BaSr(SO3)2 in C2/c by r2SCAN with spin–orbit coupling => hole-band spin splitting 0.00 meV, valence-band spin-splitting strength α$_{v}$ 0.00 eV Å, spin-orbit-induced spin splitting in the conduction band 0.00 meV, spin-splitting strength α in the conduction band 0.00 eV Å
Ag2 Ce1 Cs2 S4 in No. 12 by r2SCAN with spin–orbit coupling => hole-band spin splitting 0.00 meV, valence-band spin-splitting strength α$_{v}$ 0.00 eV Å, spin-orbit-induced spin splitting in the conduction band 0.00 meV, spin-splitting strength α in the conduction band 0.00 eV Å
C$_{17}$H$_{18}$N$_{2}$O$_{3}$ in No. 2 by r2SCAN with spin–orbit coupling => hole-band spin splitting 0.00 meV, valence-band spin-splitting strength α$_{v}$ 0.00 eV Å, spin-orbit-induced spin splitting in the conduction band 0.00 meV, spin-splitting strength α in the conduction band 0.00 eV Å
B12 Ba1 H12 in No. 159 by r2SCAN with spin–orbit coupling => hole-band spin splitting 0.00 meV, spin-orbit-induced spin splitting in the conduction band 0.00 meV
Ca1 Cl6 Cs2 Sr1 in No. 225 by r2SCAN with spin–orbit coupling => hole-band spin splitting 0.00 meV, valence-band spin-splitting strength α$_{v}$ 0.00 eV Å, spin-orbit-induced spin splitting in the conduction band 0.00 meV, spin-splitting strength α in the conduction band 0.00 eV Å
C$_{15}$H$_{8}$Cl$_{5}$NO in No. 2 by r2SCAN with spin–orbit coupling => hole-band spin splitting 0.00 meV, valence-band spin-splitting strength α$_{v}$ 0.00 eV Å, spin-orbit-induced spin splitting in the conduction band 0.00 meV, spin-splitting strength α in the conduction band 0.00 eV Å
Ag8 Se6 Sn1 in No. 31 by r2SCAN with spin–orbit coupling => hole-band spin splitting 71 meV, valence-band spin-splitting strength α$_{v}$ 0.63 eV Å, spin-orbit-induced spin splitting in the conduction band 0.00 meV, spin-splitting strength α in the conduction band 0.18 eV Å
Bi1 Na2 Rb4 Sb1 in No. 187 by r2SCAN with spin–orbit coupling => hole-band spin splitting 0.00 meV, spin-orbit-induced spin splitting in the conduction band 0.00 meV
NaBiZn2F8 in Cmmm by r2SCAN with spin–orbit coupling => hole-band spin splitting 0.00 meV, valence-band spin-splitting strength α$_{v}$ 0.00 eV Å, spin-orbit-induced spin splitting in the conduction band 0.00 meV, spin-splitting strength α in the conduction band 0.00 eV Å
I2 Pb1 Sb1 Y1 in No. 156 by r2SCAN with spin–orbit coupling => hole-band spin splitting 35 meV, valence-band spin-splitting strength α$_{v}$ 0.62 eV Å, spin-orbit-induced spin splitting in the conduction band 0.00 meV, spin-splitting strength α in the conduction band 0.15 eV Å
C$_{15}$H$_{15}$NSe$_{2}$ in No. 2 by r2SCAN with spin–orbit coupling => hole-band spin splitting 0.00 meV, valence-band spin-splitting strength α$_{v}$ 0.00 eV Å, spin-orbit-induced spin splitting in the conduction band 0.00 meV, spin-splitting strength α in the conduction band 0.00 eV Å
Br6 K2 Mg1 Sr1 in No. 14 by r2SCAN with spin–orbit coupling => hole-band spin splitting 0.00 meV, valence-band spin-splitting strength α$_{v}$ 0.00 eV Å, spin-orbit-induced spin splitting in the conduction band 0.00 meV, spin-splitting strength α in the conduction band 0.00 eV Å
Cu1 O4 P1 in No. 62 by r2SCAN with spin–orbit coupling => hole-band spin splitting 0.00 meV, valence-band spin-splitting strength α$_{v}$ 0.00 eV Å, spin-orbit-induced spin splitting in the conduction band 0.00 meV, spin-splitting strength α in the conduction band 0.00 eV Å
C$_{16}$H$_{19}$BrO$_{3}$ in No. 2 by r2SCAN with spin–orbit coupling => hole-band spin splitting 0.00 meV, valence-band spin-splitting strength α$_{v}$ 0.00 eV Å, spin-orbit-induced spin splitting in the conduction band 0.00 meV, spin-splitting strength α in the conduction band 0.00 eV Å
C14H11CsO4 in C2/c by r2SCAN with spin–orbit coupling => hole-band spin splitting 0.00 meV, valence-band spin-splitting strength α$_{v}$ 0.00 eV Å, spin-orbit-induced spin splitting in the conduction band 0.00 meV, spin-splitting strength α in the conduction band 0.00 eV Å
C$_{17}$H$_{14}$Cu$_{2}$I$_{2}$NP in No. 2 by r2SCAN with spin–orbit coupling => hole-band spin splitting 0.00 meV, valence-band spin-splitting strength α$_{v}$ 0.00 eV Å, spin-orbit-induced spin splitting in the conduction band 0.00 meV, spin-splitting strength α in the conduction band 0.00 eV Å